DFT results

Compound	System	Functional	d(C–C) [Å]	r(C–F) [Å]	C-C-F angle [degrees]
gaseous C2F⁺	triplet, cation of: fluoroethynyl radical	ωB97X-D3(BJ)	1.374	1.205	166